{"formula": "trigonal Ga3NiSc2", "sg": "P3m1", "xc": "MACE-MPA-0 (machine-learned potential)", "softest optical mode frequency at q = 0 (negative if unstable) [cm⁻¹]": 112.2}
{"formula": "orthorhombic InSbSe3", "sg": "Cmc21", "case": "+1.5% strain applied along the [100] axis", "xc": "rVV10", "softest optical mode frequency at q = 0 (negative if unstable) [cm⁻¹]": 29.82}
{"formula": "trigonal Cd3STe3Zn", "sg": "P3m1", "xc": "DFT-PBEsol", "softest optical mode frequency at q = 0 (negative if unstable) [cm⁻¹]": 22.70}
{"formula": "Pb2ZnSnSe4", "sg": "R-3m", "xc": "DFT-PBEsol", "softest optical mode frequency at q = 0 (negative if unstable) [cm⁻¹]": 29.23}